According to OFR2, monoclinic KGeCl3 (potassium germanium chloride) (P2_1/m, #11) has a theoretical max. energy gap near E_F of 3.680 eV and a theoretical gap between the highest occupied and lowest unoccupied levels of 3.680 eV.
At the DFT-HSE06 level, a (11-20) slab of trigonal BaLaPd2Sb2 (P-3m1, #164) (6.8-Å-thick slab) shows an average DOS within approximately ±0.2 eV of the Fermi level of 0.622 states/eV per atom.
According to HSE12s, a (100) slab of tetragonal Sr2MnO3F (P4/nmm, #129) (7.6-Å-thick slab) (remark: not the ground state; doubtful: it includes the strain energy of another functional's geometry) has a specific surface energy of 0.70 J/m2.
According to r²SCAN+D3(BJ), a sheet of Ta4WSe10 (Cm) (2 layers) has an average DOS within approximately ±0.2 eV of the Fermi level of 0.446 states/eV per atom.
At the DFT (LDA) level, a (111) slab of cubic Rh3Ni (Pm-3m, #221) (6.4-Å-thick slab) shows a theoretical VBM–CBM gap of 0.00 eV.
At the DFT (LDA) level, a (11-20) slab of hexagonal SrIn2N2 (P6_3/mmc, #194) (5.2-Å-thick slab) (remark: doubtful: it includes the strain energy of another functional's geometry) shows a specific surface energy of 1.46 J/m2.
According to rMGGAC, a 2D sheet of triclinic HgHI (P1, #1) (1 monolayer) has a CBM depth below vacuum of 3.84 eV.
At the DFT-PBEsol level, the (101) surface of HfTa2Ge2 (P4/mbm) (12.5 Å film) shows a work function of 3.99 eV.
According to PBEsol+DMFT, Se substituting for Mo in cubic perovskite BaMoO3 (Pm-3m) (25% Se) has a largest persistent d-electron local moment in the paramagnet of 0.914 μB and a largest instantaneous d-shell magnetic moment of 1.897 μB.
At the DFT-r2SCAN level, a (101) slab of tetragonal Hf4IrAs (P4/mcc, #124) (4.2-Å-thick slab) shows a specific surface energy of 1.79 J/m2.
At the r²SCAN+D3(BJ)-ATM level, the (010) surface of CuP4 (P21/c) (4.8 Å film) shows a specific surface energy of 1.02 J/m2.
According to SevenNet-l3i5 (machine-learned potential), tetragonal AcZnPO (P4/nmm, #129) has a volume of 18.4 Å^3/atom.